| Formula | Space group | Theory | Formation energy from the elements [eV atom⁻¹] |
|---|---|---|---|
| InTaOs2 | Fm-3m, #225 | r2SCAN | -0.15 |
| BiAsTeSe2 | R3m | r²SCAN+rVV10 | -0.23 |
| Mg2CdTe3 | Cc | r²SCAN+rVV10 | -0.86 |
| NdCN2F | P-6m2, #187 | r²SCANh | -1.79 |